First-principles data

monoclinic hafnium dioxide, Si-Ta pair (Si_Hf–Ta_Hf), 0 charge state, S = 1/2, symmetry close to C1 | DD-PBE0 on HSE06 geometries | net spin on all the Hf atoms: 0.04 electrons | net spin on all the O atoms: 0.35 electrons | net spin on all the Si atoms: 0.60 electrons | net spin on all the Ta atoms: 0.01 electrons